DFT results

* RbCu2I3 [Cmcm, orthorhombic]: r2SCAN+rVV10 shear modulus μ 8.4 GPa, Young's modulus (Y) 21.7 GPa, Poisson ratio 0.30, crystal density 4.97 g/cc, bulk modulus 16.0 GPa, A^U 1.8
* C7H6FNS [P-1]: r2SCAN+rVV10 me* (10° from [100]) 2.8 m₀, me* at 10° from b 6.7 m₀